Relaxed structures from a DFT study of these cases:
- C on O's site with added H near the interface of amorphous HfO2 on amorphous InGaZn4O7
- C on O's site near the interface of amorphous HfO2 on amorphous InGaZn4O7

They can include metastable forms and reference structures, such as a clean host or a free molecule. Learned potentials proposed many of the starting structures, and made any amorphous part.

A periodic cell (CGa11HHf40In11O156Zn44, charge +1), relaxed in r2SCAN:
264
Lattice="11 0 0 0 11 0 0 0 26.5684" pbc="T T T"
O 4.39 8.605 0.134
O 10.948 7.105 0.541
O 2.952 6.464 0.656
In 1.472 2.5 0.846
O 6.782 8.964 0.902
O 9.719 9.488 0.856
Zn 7.343 7.104 1.104
Zn 0.158 10.774 1.052
O 6.183 5.544 1.304
Zn 5.916 1.783 1.41
Zn 2.859 8.359 1.437
O 1.286 4.464 1.471
O 1.867 9.959 1.477
O 5.174 10.972 1.516
In 7.998 10.509 1.572
O 10.868 1.556 2.027
Zn 4.437 6.016 1.954
Zn 3.331 0.053 2.144
Zn 10.179 7.929 2.159
O 7.812 1.435 2.314
O 2.633 1.853 2.474
Zn 5.546 9.143 2.492
O 5.422 3.23 2.568
O 8.925 4.125 2.644
Zn 6.948 4.357 2.667
Ga 9.314 2.36 2.763
O 8.438 7.256 2.77
O 4.247 7.806 2.858
Zn 1.494 5.185 3.201
O 3.471 5.423 3.599
O 0.138 6.526 3.631
O 7.06 9.953 3.567
Zn 0.998 1.843 3.719
In 3.753 3.212 3.717
O 10.263 9.195 3.883
O 4.008 10.603 4.002
In 9.076 5.707 4.09
Zn 5.815 0.253 4.355
O 1.74 3.53 4.431
Zn 8.224 8.675 4.411
O 9.978 1.898 4.511
O 7.128 4.878 4.591
Ga 3.635 7.066 4.574
O 2.207 8.379 4.557
Ga 0.418 7.986 4.735
Zn 10.145 10.956 4.703
O 5.051 2.073 5.023
O 1.275 0.31 5.12
Ga 2.756 10.055 5.157
Zn 6.398 3.366 5.441
O 8.29 7.204 5.655
O 5.068 7.387 5.691
O 10.076 4.983 5.839
Zn 1.065 4.712 5.877
Zn 6.561 6.156 6.039
Zn 9.589 3.092 6.091
O 8.946 10.424 6.123
O 2.397 6.119 6.221
O 6.049 10.855 6.362
O 0.112 7.977 6.544
Zn 4.698 1.298 6.747
Ga 1.192 1.383 6.658
O 7.803 2.436 6.729
Zn 5.415 8.998 6.692
O 5.431 4.545 6.849
Ga 7.722 0.517 6.939
O 0.489 3.041 6.932
O 3.344 9.513 6.859
In 9.509 6.61 7.297
O 2.872 1.152 7.4
Zn 3.763 5.318 7.354
Zn 10.268 9.626 7.376
Zn 2.009 7.696 7.495
O 0.085 0.412 7.775
O 7.731 5.503 7.986
O 6.416 8.335 8.31
In 6.655 3.643 8.376
Ga 2.705 10.481 8.432
O 5.274 2.037 8.461
Zn 0.755 3.978 8.668
O 10.763 5.638 8.702
O 3.55 6.94 8.748
O 9.443 8.436 8.737
O 7.717 0.28 8.754
O 2.726 4.172 8.807
O 1.459 9.144 8.76
Zn 3.378 2.371 9.207
Zn 4.699 8.375 9.364
Ga 0.316 1.018 9.512
In 6.826 6.459 9.58
O 4.234 10.241 9.552
Zn 5.728 0.603 9.657
In 7.721 9.351 9.752
O 2.114 0.772 9.85
O 10.944 2.745 9.96
O 5.467 4.866 10.013
In 3.484 5.551 10.305
In 10.986 9.014 10.277
O 7.417 3.063 10.383
O 10.148 10.973 10.435
Zn 8.25 1.274 10.46
Ga 10.343 5.937 10.452
O 6.006 7.926 10.824
O 8.47 6.112 10.908
O 4.206 1.993 11.006
O 0.574 7.189 11.007
O 6.873 10.931 11.094
Zn 5.638 3.316 11.363
Zn 8.533 4.181 11.527
O 8.94 8.855 11.462
In 3.37 10.874 11.491
O 2.501 4.361 11.803
H 1.53 4.502 11.771
C 10.551 4.475 11.783
Zn 10.633 2.518 11.943
O 1.614 9.741 11.911
O 3.701 6.754 12.125
Zn 2.048 7.878 12.17
Zn 9.387 10.558 12.27
O 9.006 1.488 12.361
Zn 2.811 2.433 12.394
Zn 8.315 7.377 12.528
Ga 5.162 7.873 12.551
O 4.715 9.661 12.588
O 1.025 1.737 12.98
Zn 6.368 10.751 12.954
O 5.145 3.998 13.142
Zn 0.27 5.569 13.303
O 3.713 0.872 13.445
O 6.575 7.01 13.401
O 8.197 4.079 13.484
Zn 3.502 5.086 13.601
Zn 1.067 10.802 13.686
O 6.511 1.603 13.809
O 1.385 7.079 13.798
Ga 8.239 2.262 13.922
Zn 6.516 5.069 13.905
O 9.598 6.597 13.866
O 10.218 9.931 13.882
O 2.917 3.194 14.3
O 7.173 9.564 14.279
Zn 10.753 8.133 14.417
Zn 4.064 10.2 14.606
Hf 4.78 2.211 14.693
O 4.515 8.153 14.724
O 10.872 4.23 14.784
O 2.165 9.655 14.886
Hf 1.117 2.654 14.983
O 9.327 1.498 15.201
O 3.085 5.7 15.418
Hf 8.751 10.29 15.379
Hf 9.222 5.228 15.451
Hf 2.583 7.663 15.469
Hf 6.497 7.821 15.534
O 1.009 0.821 15.602
O 7.228 5.852 15.593
O 4.735 0.649 16.01
O 5.051 3.721 16.042
O 8.496 8.28 16.079
O 8.148 3.691 16.194
O 0.649 7.829 16.193
O 7.516 0.43 16.515
O 10.279 9.935 16.599
O 1.843 3.26 16.782
Hf 1.33 10.269 16.898
O 5.361 6.554 17.011
O 5.882 9.082 17.009
Hf 3.356 4.609 17.134
O 9.777 5.996 17.19
O 2.906 8.778 17.2
Hf 8.706 2.013 17.255
Hf 6.558 4.681 17.389
Hf 10.119 8.007 17.514
Hf 5.834 0.056 17.663
O 1.956 0.695 18.097
O 10.214 3.479 18.063
Hf 4.469 7.903 18.208
O 10.167 0.987 18.271
O 7.231 2.869 18.338
O 2.951 6.231 18.287
Hf 0.892 2.292 18.513
O 4.861 4.257 18.502
O 7.637 5.766 18.737
O 0.324 9.398 18.661
O 8.723 8.663 18.901
O 7.518 0.324 18.966
O 4.742 9.863 18.971
O 5.079 1.475 19.199
O 2.297 3.803 19.184
Hf 9.511 5.066 19.21
O 0.287 6.872 19.32
Hf 9.361 10.588 19.579
O 5.63 7.406 19.837
Hf 4.165 3.213 20.096
Hf 1.822 5.667 20.082
Hf 7.192 1.975 20.332
Hf 7.647 7.696 20.309
O 8.626 3.619 20.399
Hf 1.066 8.757 20.391
O 0.623 1.984 20.511
O 2.758 7.555 20.6
O 2.387 10.301 20.562
Hf 4.342 10.958 20.554
O 10.932 4.662 20.724
O 8.98 1.113 20.841
O 8.966 6.395 20.921
O 5.875 3.405 21.104
O 10.872 10.334 21.061
O 3.321 1.657 21.186
O 3.543 4.971 21.183
O 8.342 9.507 21.273
O 6.156 0.498 21.418
Hf 10.012 2.724 21.578
Hf 4.676 7.373 21.677
Hf 1.573 0.7 21.848
O 4.692 9.437 21.896
O 10.941 7.975 22.065
O 6.696 7.982 22.166
O 1.39 5.932 22.303
Hf 10.199 5.89 22.473
O 5.728 5.873 22.632
O 7.827 2.514 22.66
Hf 6.569 10.034 22.732
O 10.825 1.144 22.944
O 1.711 3.237 22.949
Hf 9.873 9.857 22.854
Hf 6.526 4.059 22.97
O 1.635 9.707 23.005
Hf 2.933 4.663 23.139
O 10.283 3.936 23.2
O 8.261 5.48 23.426
O 3.552 7.272 23.361
Hf 1.522 7.696 23.471
O 4.608 3.47 23.623
O 8.269 10.877 23.556
O 2.353 0.981 23.786
O 8.822 8.258 23.779
Hf 7.096 7.064 24.098
O 5.715 0.574 24.223
Hf 0.528 2.456 24.494
O 10.939 6.704 24.47
O 6.038 8.874 24.507
Hf 7.746 1.502 24.651
O 10.774 9.66 24.732
Hf 4.053 1.875 24.851
Zn 9.129 4.137 24.902
O 2.441 5.669 24.853
O 7.176 3.573 24.965
Hf 1.836 10.418 25.009
O 9.534 2.084 25.102
O 5.585 6.098 25.247
O 2.135 8.398 25.29
Hf 3.902 7.151 25.471
O 2.389 2.905 25.582
Hf 9.839 8.086 25.64
O 10.973 4.095 25.737
O 3.657 0.018 25.769
O 8.181 6.981 25.904
O 0.808 0.871 26.049
Hf 5.553 10.174 26.064
O 7.274 0.393 26.317
Zn 5.902 4.391 26.264
O 5.107 2.593 26.369
Hf 1.085 5.628 26.404

A periodic cell (CGa11HHf40In11O156Zn44, charge +1), relaxed in r2SCAN:
264
Lattice="11 0 0 0 11 0 0 0 26.5684" pbc="T T T"
O 4.436 8.62 0.038
O 2.983 6.473 0.596
O 10.975 7.139 0.57
In 1.494 2.566 0.832
O 6.793 8.991 0.893
O 9.718 9.515 0.905
Zn 0.114 10.848 1.017
Zn 7.335 7.126 1.103
O 1.886 10.023 1.224
O 6.171 5.565 1.313
Zn 2.858 8.403 1.278
Zn 5.877 1.82 1.441
O 1.323 4.529 1.432
O 5.179 10.996 1.501
In 7.988 10.545 1.585
Zn 4.403 6.009 1.924
O 10.842 1.615 2.001
Zn 3.315 0.074 2.086
Zn 10.155 7.946 2.192
O 7.77 1.482 2.288
O 2.6 1.857 2.467
Zn 5.551 9.197 2.458
O 5.342 3.266 2.591
O 8.868 4.154 2.662
Zn 6.891 4.359 2.687
O 4.22 7.873 2.739
Ga 9.278 2.39 2.75
O 8.401 7.287 2.791
Zn 1.452 5.252 3.163
O 3.421 5.511 3.612
O 7.029 9.995 3.577
Zn 0.947 1.851 3.71
In 3.681 3.243 3.739
O 0.086 6.538 3.678
O 10.238 9.2 3.914
O 3.932 10.598 3.965
In 8.985 5.73 4.108
O 1.662 3.576 4.35
Zn 5.726 0.254 4.377
Ga 3.657 7.211 4.426
O 9.915 1.893 4.491
Zn 8.18 8.717 4.456
O 7.027 4.877 4.606
O 2.173 8.389 4.598
Zn 10.093 10.962 4.723
Ga 0.382 7.99 4.793
O 1.228 0.327 5.133
O 4.936 2.1 5.078
Ga 2.715 10.082 5.189
Zn 6.294 3.385 5.511
O 8.151 7.214 5.679
O 4.975 7.461 5.651
Zn 0.933 4.712 5.783
O 9.944 4.98 5.849
Zn 6.42 6.194 5.984
Zn 9.486 3.076 6.08
O 8.892 10.421 6.139
O 5.982 10.866 6.355
O 2.164 5.984 6.499
O 10.971 7.995 6.568
Ga 1.121 1.361 6.691
O 7.717 2.424 6.743
Zn 4.584 1.248 6.786
O 0.4 3.018 6.832
Zn 5.303 9.018 6.77
Ga 7.648 0.504 6.947
O 5.406 4.64 6.939
O 3.347 9.695 6.892
In 9.386 6.625 7.303
Zn 10.186 9.634 7.45
O 2.77 1.203 7.495
Zn 3.702 5.357 7.483
O 0.016 0.413 7.83
Zn 1.587 7.35 7.843
O 7.8 5.418 8.159
O 6.291 8.28 8.326
In 6.602 3.616 8.437
Zn 0.814 4.127 8.399
O 5.206 2.011 8.497
Ga 2.578 10.44 8.498
O 10.953 5.886 8.59
O 7.623 0.217 8.754
O 9.366 8.434 8.801
O 1.332 9.073 8.846
O 2.671 4.145 8.939
O 3.41 6.886 8.939
Zn 3.302 2.334 9.234
Zn 4.607 8.32 9.445
Ga 0.186 1.099 9.549
Zn 5.7 0.511 9.596
O 10.68 2.929 9.581
O 4.12 10.225 9.62
In 6.799 6.394 9.677
In 7.636 9.303 9.792
O 1.966 0.793 9.909
O 5.403 4.846 10.09
Ga 10.355 5.758 10.348
O 7.356 2.98 10.418
In 10.903 8.951 10.421
O 10.046 0.087 10.527
Zn 8.207 1.212 10.541
In 3.365 5.461 10.504
C 10.612 3.747 10.815
O 6.074 7.964 10.847
O 8.54 6.012 10.932
O 4.027 2.106 11.081
O 6.806 10.912 11.108
H 0.644 3.897 11.166
O 0.443 6.987 11.221
Zn 5.599 3.278 11.407
Zn 8.598 4.062 11.511
O 8.96 8.857 11.493
In 3.313 10.968 11.555
O 1.561 9.717 11.888
O 2.227 4.624 12.134
O 3.772 6.847 12.129
Zn 2.13 7.913 12.146
Zn 10.456 2.427 12.348
Zn 2.678 2.649 12.421
Zn 9.317 10.53 12.382
Zn 8.421 7.298 12.513
O 8.846 1.402 12.574
Ga 5.218 7.94 12.591
O 4.71 9.714 12.603
O 1.027 1.67 13.044
Zn 6.374 10.801 13.001
Zn 0.65 5.583 13.122
O 5.123 3.995 13.19
O 8.207 4.051 13.436
O 6.644 7.031 13.388
O 3.695 0.899 13.483
Zn 3.494 5.088 13.66
Zn 1.092 10.768 13.737
Zn 6.53 5.086 13.84
O 9.718 6.554 13.8
O 1.498 7.194 13.817
O 6.468 1.621 13.891
O 10.274 9.893 13.934
Ga 8.165 2.294 14.167
O 7.246 9.589 14.276
O 2.886 3.172 14.386
O 10.902 4.143 14.355
Zn 10.801 8.068 14.422
Zn 4.105 10.236 14.613
Hf 4.734 2.223 14.73
O 4.595 8.174 14.718
O 2.229 9.69 14.922
Hf 1.095 2.618 15.037
Hf 9.269 5.146 15.243
O 9.464 1.5 15.273
Hf 8.831 10.264 15.423
O 3.108 5.72 15.464
O 7.305 5.825 15.539
Hf 2.671 7.697 15.469
Hf 6.588 7.818 15.513
O 1.049 0.8 15.69
O 8.146 3.569 16.047
O 4.737 0.662 16.059
O 5.057 3.741 16.082
O 8.554 8.263 16.069
O 0.729 7.881 16.213
O 7.546 0.459 16.457
O 10.303 9.909 16.717
O 1.81 3.308 16.802
Hf 1.372 10.225 16.939
O 9.827 5.91 16.97
O 5.455 6.587 16.981
O 5.967 9.104 17.001
Hf 3.38 4.626 17.167
O 3.001 8.797 17.205
Hf 8.761 1.982 17.305
Hf 6.623 4.705 17.336
Hf 10.186 7.896 17.51
Hf 5.889 0.077 17.636
O 10.247 3.443 18.03
O 2.023 0.655 18.155
Hf 4.57 7.939 18.181
O 10.264 0.964 18.303
O 7.327 2.981 18.337
O 3.014 6.264 18.319
Hf 0.953 2.258 18.51
O 4.939 4.333 18.506
O 7.754 5.848 18.67
O 0.473 9.242 18.713
O 7.635 0.443 18.889
O 8.804 8.67 18.891
O 4.824 9.896 18.983
Hf 9.603 5.064 19.139
O 0.181 6.605 19.11
O 5.173 1.524 19.192
O 2.366 3.822 19.163
Hf 9.411 10.588 19.594
O 5.672 7.398 19.829
Hf 4.244 3.267 20.081
Hf 1.833 5.673 20.059
Hf 7.269 2.045 20.328
Hf 7.713 7.668 20.258
O 8.692 3.655 20.414
O 0.686 2.021 20.512
Hf 1.199 8.905 20.497
Hf 4.449 0.024 20.562
O 2.752 7.557 20.649
O 10.98 4.654 20.74
O 2.488 10.396 20.67
O 9.033 1.147 20.837
O 9.01 6.386 20.916
O 5.942 3.464 21.102
O 10.921 10.41 21.069
O 3.426 1.726 21.199
O 3.55 4.956 21.2
O 8.396 9.528 21.256
O 6.259 0.531 21.4
Hf 10.07 2.755 21.575
Hf 4.738 7.395 21.675
Hf 1.653 0.833 21.905
O 4.802 9.46 21.858
O 0.004 7.967 22.032
O 6.78 7.967 22.133
O 1.42 5.904 22.314
Hf 10.229 5.899 22.458
O 5.752 5.902 22.642
O 7.86 2.549 22.666
Hf 6.703 10.017 22.664
O 1.702 3.115 22.869
Hf 9.995 9.896 22.895
O 10.862 1.157 22.973
Hf 6.552 4.088 22.983
O 1.548 9.715 23.04
Hf 2.901 4.574 23.113
O 10.319 3.956 23.217
O 8.298 5.498 23.436
O 3.618 7.404 23.363
Hf 1.575 7.678 23.466
O 8.35 10.905 23.537
O 4.626 3.483 23.613
O 2.435 0.94 23.825
O 8.905 8.283 23.776
Hf 7.164 7.099 24.093
O 5.758 0.634 24.227
Hf 0.513 2.474 24.52
O 10.982 6.733 24.492
O 6.152 8.929 24.462
Hf 7.774 1.512 24.63
O 2.47 5.7 24.773
O 10.774 9.748 24.829
Hf 4.097 1.887 24.86
Zn 9.141 4.166 24.908
O 7.193 3.585 24.973
O 9.549 2.119 25.133
Hf 1.867 10.421 25.09
O 5.655 6.121 25.238
O 2.13 8.383 25.304
Hf 3.959 7.142 25.419
O 2.403 2.969 25.525
O 10.989 4.139 25.74
Hf 9.876 8.125 25.666
O 3.712 0.05 25.791
O 8.214 7.028 25.917
Hf 5.608 10.201 26.02
O 0.837 0.944 26.051
O 7.325 0.391 26.295
Zn 5.933 4.412 26.267
O 5.104 2.637 26.397
Hf 1.108 5.689 26.352

A periodic cell (CGa11HHf40In11O156Zn44, charge +2, net moment 1 μB), relaxed in r2SCAN:
264
Lattice="11 0 0 0 11 0 0 0 26.5684" pbc="T T T"
O 4.375 8.611 0.153
O 10.954 7.106 0.54
O 2.947 6.462 0.662
In 1.466 2.49 0.853
O 6.773 8.956 0.896
O 9.71 9.484 0.857
Zn 0.157 10.763 1.046
Zn 7.32 7.089 1.078
O 6.163 5.53 1.312
Zn 5.897 1.764 1.405
Zn 2.831 8.348 1.431
O 1.288 4.453 1.482
O 1.837 9.937 1.547
O 5.154 10.956 1.533
In 7.987 10.496 1.571
O 10.857 1.538 2.032
Zn 4.413 5.994 1.96
Zn 10.182 7.93 2.148
Zn 3.316 0.03 2.167
O 7.779 1.403 2.35
O 2.616 1.83 2.484
Zn 5.528 9.124 2.474
O 5.392 3.2 2.576
O 8.905 4.07 2.601
Zn 6.928 4.306 2.633
O 8.438 7.229 2.734
Ga 9.298 2.308 2.77
O 4.231 7.79 2.865
Zn 1.481 5.154 3.218
O 3.451 5.405 3.623
O 0.126 6.5 3.637
O 7.045 9.921 3.571
Zn 0.982 1.792 3.717
In 3.731 3.184 3.729
O 10.234 9.162 3.9
In 9.066 5.651 4.007
O 3.995 10.575 4.028
Zn 5.805 0.221 4.358
Zn 8.203 8.614 4.351
O 9.95 1.83 4.525
O 1.721 3.483 4.453
O 7.12 4.817 4.565
Ga 3.617 7.066 4.558
O 2.184 8.355 4.604
Ga 0.395 7.96 4.741
Zn 10.113 10.895 4.777
O 5.032 2.036 5.034
O 1.26 0.286 5.14
Ga 2.74 10.036 5.179
Zn 6.396 3.309 5.418
O 8.224 7.141 5.592
O 5.02 7.376 5.715
O 10.051 4.9 5.76
Zn 1.058 4.663 5.895
Zn 6.488 6.116 5.932
Zn 9.568 3.024 6.088
O 8.976 10.322 6.239
O 2.351 6.083 6.269
O 6.047 10.829 6.382
O 0.064 7.919 6.555
Ga 1.171 1.385 6.654
O 7.785 2.38 6.736
Zn 5.401 8.981 6.713
Zn 4.689 1.268 6.758
O 5.406 4.539 6.831
O 3.32 9.514 6.895
Ga 7.731 0.453 6.959
O 0.457 3.033 6.978
In 9.465 6.481 7.135
O 2.852 1.169 7.419
Zn 3.735 5.298 7.366
Zn 1.978 7.656 7.517
Zn 10.339 9.529 7.493
O 0.05 0.407 7.76
O 7.733 5.468 8.019
In 6.633 3.634 8.344
O 6.409 8.364 8.351
Ga 2.668 10.502 8.438
O 5.247 2.032 8.477
O 10.739 5.7 8.641
Zn 0.65 4.009 8.727
O 1.373 9.172 8.731
O 7.715 0.245 8.785
O 2.652 4.179 8.844
O 3.511 6.966 8.803
O 9.43 8.194 8.903
Zn 3.331 2.372 9.181
Zn 4.682 8.398 9.404
Ga 0.221 1.108 9.454
Zn 5.778 0.578 9.612
In 6.797 6.477 9.552
O 4.205 10.278 9.565
O 2.01 0.777 9.86
O 10.662 2.771 9.912
In 7.711 9.357 9.851
O 5.447 4.884 9.997
Ga 10.084 6.725 9.998
In 3.461 5.526 10.324
O 10.114 0.01 10.425
Zn 8.294 1.353 10.448
O 7.379 3.088 10.351
In 0.239 9.281 10.503
H 0.649 4.966 10.755
O 8.561 6.105 10.901
O 6.02 7.927 10.85
O 4.109 2.08 11.01
O 6.9 0.024 11.136
O 0.465 7.308 11.053
Zn 5.603 3.325 11.342
Zn 8.358 4.283 11.497
O 8.928 8.925 11.532
In 3.424 10.956 11.507
C 0.909 4.57 11.738
O 2.283 4.4 11.811
Zn 10.805 2.732 11.897
O 1.729 9.755 11.969
O 3.716 6.712 12.149
Zn 2.092 7.849 12.198
O 9.129 1.699 12.306
Zn 9.35 10.697 12.29
Zn 2.813 2.482 12.449
Zn 8.342 7.448 12.603
Ga 5.162 7.891 12.6
O 4.742 9.688 12.565
O 1.046 1.762 13.004
Zn 6.372 10.798 12.99
O 5.165 4.041 13.121
Zn 0.215 5.623 13.286
O 8.265 4.153 13.409
O 6.597 7.028 13.411
O 3.783 0.91 13.452
Zn 3.553 5.122 13.662
O 6.573 1.673 13.809
O 1.385 7.158 13.813
Zn 1.053 10.886 13.777
Ga 8.307 2.342 13.901
Zn 6.551 5.089 13.917
O 9.617 6.655 13.904
O 10.223 10 13.855
O 2.948 3.243 14.306
O 7.19 9.597 14.284
Zn 10.769 8.203 14.437
Zn 4.078 10.235 14.624
Hf 4.831 2.249 14.707
O 4.525 8.182 14.688
O 10.838 4.246 14.76
O 2.172 9.721 14.922
Hf 1.134 2.723 15.004
O 9.341 1.515 15.18
O 3.083 5.75 15.44
Hf 8.762 10.318 15.393
Hf 9.248 5.296 15.484
Hf 2.573 7.708 15.484
O 1.024 0.899 15.646
O 7.245 5.879 15.601
Hf 6.509 7.848 15.555
O 4.772 0.693 16.012
O 5.065 3.777 16.026
O 8.165 3.719 16.143
O 8.502 8.311 16.097
O 0.659 7.804 16.206
O 7.551 0.446 16.543
O 10.332 9.941 16.558
O 1.844 3.333 16.793
Hf 1.36 10.332 16.942
O 5.362 6.589 17.005
O 5.878 9.116 17.006
Hf 8.736 2.058 17.227
Hf 3.363 4.667 17.161
O 9.788 6.031 17.232
O 2.913 8.826 17.211
Hf 6.565 4.692 17.382
Hf 10.148 8.044 17.536
Hf 5.853 0.088 17.686
O 1.985 0.764 18.124
O 10.207 3.509 18.052
Hf 4.478 7.937 18.217
O 10.171 1.006 18.26
O 7.239 2.872 18.306
O 2.968 6.281 18.311
Hf 0.889 2.343 18.529
O 4.869 4.273 18.5
O 7.623 5.769 18.728
O 0.338 9.451 18.665
O 8.737 8.692 18.908
O 7.498 0.314 19
O 4.747 9.896 18.976
O 5.091 1.505 19.211
O 2.296 3.849 19.195
Hf 9.487 5.086 19.227
O 0.312 6.936 19.339
Hf 9.362 10.62 19.588
O 5.634 7.439 19.844
Hf 4.164 3.243 20.106
Hf 1.816 5.702 20.11
Hf 7.182 1.988 20.329
Hf 7.648 7.743 20.326
O 8.615 3.631 20.391
Hf 1.065 8.785 20.406
O 0.606 2.019 20.516
O 2.752 7.585 20.636
O 2.384 10.336 20.561
Hf 4.338 10.985 20.564
O 10.919 4.696 20.728
O 8.971 1.135 20.845
O 8.956 6.42 20.918
O 5.878 3.427 21.105
O 10.865 10.359 21.07
O 3.315 1.689 21.183
O 3.55 5 21.192
O 8.341 9.53 21.283
O 6.146 0.529 21.438
Hf 9.991 2.744 21.595
Hf 4.674 7.393 21.687
Hf 1.565 0.731 21.845
O 4.683 9.46 21.902
O 10.933 7.991 22.071
O 6.69 8.01 22.178
O 1.387 5.944 22.309
Hf 10.189 5.914 22.482
O 5.731 5.892 22.643
O 7.837 2.535 22.668
Hf 6.55 10.062 22.752
O 10.819 1.165 22.949
Hf 9.865 9.872 22.861
O 1.71 3.252 22.957
Hf 6.527 4.074 22.973
O 1.629 9.718 22.995
Hf 2.934 4.677 23.147
O 10.282 3.957 23.211
O 8.256 5.494 23.422
O 3.553 7.282 23.37
Hf 1.522 7.709 23.47
O 4.607 3.482 23.63
O 8.261 10.89 23.571
O 2.354 0.993 23.779
O 8.819 8.266 23.783
Hf 7.088 7.076 24.098
O 5.705 0.578 24.23
Hf 0.522 2.473 24.5
O 10.939 6.713 24.468
O 6.019 8.88 24.52
Hf 7.742 1.516 24.666
O 10.772 9.668 24.735
Hf 4.043 1.885 24.853
Zn 9.122 4.152 24.911
O 2.441 5.678 24.861
O 7.172 3.586 24.969
Hf 1.829 10.43 24.992
O 9.529 2.092 25.113
O 5.583 6.11 25.258
O 2.135 8.415 25.29
Hf 3.899 7.161 25.476
O 2.381 2.913 25.59
Hf 9.838 8.087 25.637
O 10.964 4.102 25.746
O 3.642 0.027 25.776
O 8.184 6.975 25.899
O 0.807 0.871 26.053
Hf 5.535 10.179 26.07
O 7.252 0.408 26.334
Zn 5.886 4.394 26.256
O 5.101 2.595 26.372
Hf 1.087 5.622 26.413
